{"formula": "Na₂In₂SeS₃", "sg": "Cm", "xc": "PBEsol", "bulk modulus B [GPa]": 48}
{"formula": "CdZnO₂", "sg": "P4̄m2", "xc": "PET-OMAD-S (machine-learned potential)", "bulk modulus B [GPa]": 122}